Simulation summary

## rhombohedral Ca3MoO6 [R-3]
r2SCAN shifted to the HSE06 gap results
lowest photon energy with direct absorption coefficient α_dir ≥ 1 μm⁻¹: 4.13 eV
calculated absorption onset relative to the band gap: 0.11 eV
lowest photon energy with direct absorption coefficient α_dir ≥ 10 μm⁻¹: 4.35 eV
direct absorption coefficient at 589 nm: 0.00 per μm
ideal PCE at 0.5 μm absorber thickness (direct transitions only): 0.0 %

## triclinic C26H24CuN6O6 [P-1]
r2SCAN+rVV10 shifted to the HSE06 gap results
lowest photon energy with direct absorption coefficient α_dir ≥ 1 μm⁻¹: 4.60 eV
calculated absorption onset relative to the band gap: 0.84 eV
lowest photon energy with direct absorption coefficient α_dir ≥ 10 μm⁻¹: 4.98 eV
direct absorption coefficient at 589 nm: 0.00 per μm
ideal PCE at 0.5 μm absorber thickness (direct transitions only): 0.1 %